Formula	Symmetry	System	Method	Result
HfSn3SSe7	Cm, monoclinic	-0.5% uniaxial strain along [010]	HSE06 hybrid DFT	calculated direct gap E_g,dir 0.999 eV
AlPd2Pt	Fmmm, orthorhombic	+1% uniaxial strain along [100]	DFT (PBEsol)	mean atomic volume 14.4 Å³/atom